Crystal  Symmetry  System  Theory  Remark  Formation energy [eV]
ordered InP0.625Sb0.375  Cm  neutral missing In atom (site 2 of 8), pure-element reservoirs, 32-atom supercell  r²SCAN  doubtful  2.2